- α-quartz SiO2 (P3221), Cu_{i}-C_{O} pair, charge 0, spin 1/2, about C1 symmetry, nucleus: O with 2 Si at 1.61 to 1.63 Å, 3.71 Å from the atom with the most spin: r²SCAN on HSE06 geometries quadrupole coupling eQVzz/h of ¹⁷O -5.38 MHz, net spin on the atom (in its Voronoi cell) 0.006 electrons
- amorphous multicomponent oxide with In, Ga and Zn cations in a mole ratio of 4:1:1, O atom (neighbours In at 2.19 Å (which has 6 O), In at 2.25 Å (6 O), In at 2.32 Å (5 O), In at 2.35 Å (5 O); 2.6 Å from the defect) at an O vacancy (charge +1; the missing O was bonded to 3 In; nearest metals In at 1.8 Å, In at 2.3 Å, In at 2.7 Å, In at 3.8 Å and In at 3.9 Å): HSE06 on r²SCAN geometries (remark: not checked against measurements; a learned potential made the glass; it may ionize in a larger cell; this form is never the stable one in HSE06) isotropic ¹⁷O hyperfine coupling -103 MHz, principal ¹⁷O hyperfine value (smallest in size) -90.0 MHz, principal ¹⁷O hyperfine value (middle in size) -91.0 MHz, principal ¹⁷O hyperfine value (largest in size) -129 MHz
- HfO2 (Pca21), Er on Hf's site: DD-RSH-CAM distance from the Er atom to its nearest neighbour, O (charge +1) 2.10 Å, displacement of the Er atom from the lattice site (charge +1) 0.25 Å, distance from the Er atom to its nearest neighbour, O (charge -1) 2.15 Å, displacement of the Er atom from the lattice site (charge -1) 0.05 Å
- vacancy-compensated Gd-doped Pca2₁ Hf0.25Zr0.75O2, Gd on 12.5% of cation sites and vacancies on 3.12% of O sites, stress-free, one quasi-random Zr21Hf7Gd4O62 cell: r²SCAN (remark: not checked against measurements; the polar phase is strongly distorted; a more distorted form of the stress-free polar phase is lower) lattice constant a 5.271 Å, lattice constant b 5.136 Å, lattice constant c 5.141 Å
- OH⁻ formation from GeH(OH) by gas-phase DEA with loss of neutral GeH: r²SCAN-D4//ωB97X-D3(BJ) (remark: not checked against measurements) thermochemical threshold energy at 0 K 2.60 eV
- dissociative electron capture by SbBr yielding Sb⁻ + Br in the gas phase: r²SCAN-D4//ωB97X-D3(BJ) (remark: not checked against measurements) thermochemical threshold energy at 0 K 1.68 eV
- gas-phase reaction [InHCl2]2 → 2 InHCl2: a collision-limit estimate on ωB97M(2)//PBE0-D3(BJ) (remark: not checked against measurements) log10 of an upper bound on the high-pressure rate constant in s⁻¹ (200 °C) 4.0, log10 of an upper bound on the high-pressure rate constant in s⁻¹ (300 °C) 6.6, log10 of an upper bound on the high-pressure rate constant in s⁻¹ (400 °C) 8.3
- amorphous Al2O3 with 7.2 OH/nm², inhibitor layer of N,N-dimethylaniline (bound by PhNMe2 → PhNMe2*), 1.11 nm² cell: rev-vdW-DF2//r²SCAN+rVV10 (remark: r2SCAN+rVV10 missed its lab check on layers' densities and losses; another form might fill its gaps; one patch of a glass that a learned potential made; the slab has a lower form; this layer may not form) reaction energy per added molecule (from 0 to 0.9 per nm²) -1.26 eV
- loss of Cl⁻ from GeCl(NH2) on gas-phase electron attachment to leave neutral Ge(NH2): B2GP-PLYP-D3(BJ)//ωB97X-D3(BJ) (remark: not checked against measurements) thermochemical threshold energy at 0 K 0.64 eV
- amorphous InGaZnO4 quenched at 3 K/ps, O atom (bonded to 1 In and 2 Zn at 1.92 to 2.33 Å), defect-free, quenched sample 2: r²SCAN (remark: such values missed their lab check; a learned potential made the glass) quadrupole coupling C_Q of ¹⁷O 1.54 MHz, field-gradient asymmetry η 0.30
- Si(001)/SiO2/HfO2 stack on the silicon substrate, interface 4, the lower (001) face of Si against SiO2: HSE (remark: one small model of the interface; this method missed its lab check) valence band offset (VBM of Si less that of amorphous SiO2) 3.77 eV, conduction band offset (CBM of amorphous SiO2 less that of Si) 2.57 eV
- SiO2/strained-Si0.75Ge0.25(001) (in-plane lattice constant of Si), O atom (bonded to 2 Si at 1.61 to 1.67 Å with an angle of 137°; 2.8 Å from the defect's centre; 0.7 Å into the amorphous SiO2 from the interface) at interstitial H (charge -1; 3.3 Å into the amorphous SiO2 from the interface) in a stack: PBEsol ΔSCF on HSE06 geometries (remark: atoms' shifts narrowly missed their lab check; one small model of the interface; the alloy is an ordered stand-in; a bond of the stack has broken) core-level O 1s binding-energy shift (relative to the same atom without the defect) -0.41 eV, initial-state part of the O 1s shift (relative to the same atom without the defect) -0.40 eV, final-state (screening) part of the O 1s shift (relative to the same atom without the defect) -0.01 eV
- clean AlN(10-10), surface Al atom (bonded to 3 N, and to O of the adsorbate; 0.1 Å above the adsorbate-free surface's top heavy atom; one of 2 alike) beside reacted acetylacetone (enol) (split into C5H7O2 (on Al and N) and H (on N)), coverage 1.08 per nm²: HSE06 ΔSCF on r²SCAN+rVV10 geometries (remark: its lab check passed, but had no case like this; its calibration, in a metal, may not carry over; other products may be lower) core-level Al 2p3/2 binding energy (from the vacuum level of the adsorbate-free surface, calibrated to one measured line) 77.91 eV
- Si (Fd-3m), decohesion at a (111) layer of beryllium atoms substituting for silicon, 1.95 Be per nm² or 1 per 4 primitive cells of the plane, neutral cell, cut between atomic planes 2.36 Å apart: r²SCAN (remark: not checked against measurements) change in the rigid work of separation per Be atom (from the pure crystal's) -1.00 eV, peak traction (in rigid separation) 20.6 GPa, relative change in the peak traction (from the pure crystal's) -7.5 %
- rutile SnO2 (P42/mnm), Mg on Sn's site, charge +1, spin 3/2, about Cs symmetry, nucleus: Sn with 6 O at 2.06 to 2.10 Å, 4.26 Å from the atom with the most spin, mean of 2 alike: HSE (remark: a lower, rearranged state exists; the ground state is unsure; the isotropic part lacks core polarization) isotropic ¹¹⁹Sn hyperfine coupling a 6.86 MHz, axial ¹¹⁹Sn hyperfine coupling b (A∥ = a + 2b) -0.37 MHz
- the gas-phase ion-pair formation e⁻ + HfEt(NMe2)3 → HfEt(NMe2)2⁺ (rearranged) + NMe2⁻ + e⁻: B2GP-PLYP-D3(BJ)//ωB97X-D3(BJ) (remark: not checked against measurements) thermochemical threshold energy at 0 K 9.09 eV
- SiI3CH2CHCH2* → SiI2CH2CHCH2* + I* on Ni/Si-terminated NiSi(111): harmonic transition-state theory on rev-vdW-DF2 (remark: this method missed its lab check on barriers) log10 of the forward rate constant in s⁻¹ (200 °C) 9.1, log10 of the forward rate constant in s⁻¹ (300 °C) 9.7, log10 of the forward rate constant in s⁻¹ (400 °C) 10.2, log10 of the backward rate constant in s⁻¹ (300 °C, per site at unit coverages) -6.0, log10 of the reaction probability per collision from the gas (300 °C) 0.0
- beta-Si3N4, As_{Si}, in its lowest form at each charge: r²SCAN (remark: not checked against measurements) lowest principal value of the elastic dipole (positive if it expands the crystal) (charge +1, Fermi level at the valence band top) 3.3 eV, middle principal value of the elastic dipole (positive if it expands the crystal) (charge +1, Fermi level at the valence band top) 4.1 eV, highest principal value of the elastic dipole (positive if it expands the crystal) (charge +1, Fermi level at the valence band top) 4.9 eV
- initially bare Al(111), after adsorbing 14.5 Cl per nm², removal of one surface atom as AlCl3(g), 0.83 nm² cell: RPBE//r²SCAN+rVV10 (remark: not checked against measurements; a rebuilt layer, which a real surface needn't reach; an upper bound) removal energy (at the easiest site found, with any ligands taken from the surface) -0.15 eV
- fluorine substituting for oxygen in amorphous gallium zinc oxide with Ga:Zn = 1:5, charge -1, as a fluoride ion, with two electrons trapped near it, with F bonded to Zn at 2.02 Å, Zn at 2.18 Å, Zn at 2.21 Å: r²SCAN (remark: a learned potential made the glass; in a larger cell the conduction band may take its electrons; the ion has left its site, so it's more like an interstitial near a neutral vacancy) highest harmonic wavenumber of the defect's atoms, with the host held 349 cm-1, Bader charge of that F -0.81 e
- ligand-exchange equilibrium [Sb(OH)4]⁻ + C2H4O2 ⇌ [Sb(C2H3O2)(OH)3]⁻ + H2O in water, ligand, in any protonation state: acetate: ωB97M-V/SMD//B3LYP-D4 with no outer waters (remark: not checked against measurements, and ωB97M-V/SMD's mean absolute error on binding constants is 8.1 log units) log10 of the equilibrium constant at 25 °C 7.6, standard Gibbs energy of reaction at 25 °C -43.6 kJ/mol
- amorphous Si2N2O with 1.7 NH2, 3.4 OH and 3.4 NH per nm², reaction O-H* + PH3 → O-PH2* + H2, 1.18 nm² cell: optB88-vdW//r²SCAN+rVV10 (remark: r2SCAN+rVV10 missed its lab check on barriers; its edge-sharing tetrahedra may be unusually reactive; one patch of a glass that a learned potential made; the slab has a lower form) activation barrier (from the adsorbed state) 2.58 eV, transition-state energy (relative to the separated reactants) 2.19 eV
- molecular N2 at an interstitial site in a-In-Zn-O (In:Zn atomic ratio 1:3), at a site beside a void where it rests at charge 0 as an N2 molecule, with N bonded to Zn at 2.06 Å, and N bonded to Zn at 2.46 Å, Fermi level at the conduction band minimum, against N2 gas: HSE (remark: a learned potential made the glass; not checked against measurements; without dispersion; one site in one model) formation energy (charge 0) 1.89 eV
- gas-phase ion-pair formation e⁻ + InMeF2 → InMeF⁺ + F⁻ + e⁻: ωB97M-V//ωB97X-D3(BJ) (remark: not checked against measurements) thermochemical threshold energy at 0 K 8.61 eV
- clean CoSi2(111) surface with Si–Co–Si trilayer termination, surface Si atom (bonded to 2 Co and 3 Si, and to F of the adsorbate; level with the adsorbate-free surface's top heavy atom) beside reacted F2 (split into 2 × F (on Si)), coverage 0.91 per nm²: r²SCAN on r²SCAN+rVV10 geometries (remark: other products may be lower) Bader charge of Si (ground state) 1.12 e, Bader charge of Si (with the core hole, counting its charge) 0.34 e
- ScRu3C (Pm-3m), r2SCAN structure: r²SCAN + SOC + Boltzmann transport with a constant mean free path (remark: not checked against measurements) transverse orbital magnetoresistance Δρ/ρ (averaged over three axes, with field times mean free path at 100 T nm) 0.55 %, transverse orbital magnetoresistance Δρ/ρ (averaged over three axes, with field times mean free path at 1000 T nm) 27 %, longitudinal orbital magnetoresistance Δρ/ρ (averaged over three axes, with field times mean free path at 100 T nm) 0.053 %, longitudinal orbital magnetoresistance Δρ/ρ (averaged over three axes, with field times mean free path at 1000 T nm) 0.94 %
- amorphous Ga-Zn oxide (Ga:Zn = 5:1), Ga atom (neighbours O at 1.85, 1.88 and 1.90 Å; nearest metal Ga at 2.97 Å; 1.68 Å from the defect) with the most spin in its sphere at an O vacancy (charge +1; the missing O was bonded to 3 Ga; nearest metals Ga at 1.7 Å, Ga at 1.8 Å, Ga at 2.3 Å, Ga at 3.4 Å and Ga at 3.4 Å): HSE06 on r²SCAN geometries (remark: a learned potential made the glass; this form is never the stable one in HSE06) net s spin on the atom (in its PAW sphere) 0.110 electrons, net p spin on the atom (in its PAW sphere) 0.109 electrons, net d spin on the atom (in its PAW sphere) 0.013 electrons
- [Ni(CH3S)(H2O)5]⁺(aq), octahedral, triplet, ligand bound by 1 thiol S; ligand, in any protonation state: methanethiolate: ωB97M-V/SMD//B3LYP-D4 with no outer waters Wiberg bond order from Ni to the ligand's thiol S 0.40, lowest Wiberg bond order from Ni to water 0.12, highest Wiberg bond order from Ni to water 0.15
- (0001) surface of 4H-SiC with every top-layer Si atom terminated by a single OH, Cl atom (in Cl3Hf; bonded to Hf; one of 3 alike) of the adsorbed product of the step O-H* + HfCl4 → O-HfCl3* + HCl, coverage 1.02 per nm²: r²SCAN ΔSCF on r²SCAN+rVV10 geometries (remark: its lab check passed, but had no case like this; an idealized termination; the product may have lower forms) core-level Cl 2p3/2 binding energy (from the vacuum level of the adsorbate-free surface, calibrated to one measured line) 203.27 eV
- MoO2Cl(ads) on Mo(111): optB88-vdW//rev-vdW-DF2 (remark: the same calculation in rev-vdW-DF2 missed its lab check on binding energies) harmonic free energy of adsorption at 10 Pa (200 °C) -5.32 eV, harmonic free energy of adsorption at 10 Pa (300 °C) -5.01 eV, harmonic free energy of adsorption at 10 Pa (400 °C) -4.71 eV
- bare (0001)-oriented slab of hexagonal La2O3, Cl atom (in ClMoO2; bonded to Mo) of the adsorbed product of the step MoO2Cl2 → MoO2Cl* + Cl*, coverage 0.83 per nm²: HSE06 ΔSCF on r²SCAN+rVV10 geometries (remark: not checked against measurements; the product may have lower forms; a little less sure, as it converged slowly) core-level Cl 2p3/2 binding-energy shift (relative to Cl bonded to Mo in gaseous MoO2Cl2) -3.85 eV
- an O vacancy with added 2 H near the interface of amorphous Al2O3 on bixbyite In2O3(001), 2.4 Å into the bixbyite In2O3 from interface 1: r²SCAN (remark: one site in one model; shallow levels aren't counted; the passivant doesn't stay bonded at the defect; a nearby site is lower; a lower state of another sort isn't counted; its depth differs with its charge) stable charge with the Fermi level at the VBM of bixbyite In2O3 4 e, stable charge with the Fermi level at the CBM of bixbyite In2O3 2 e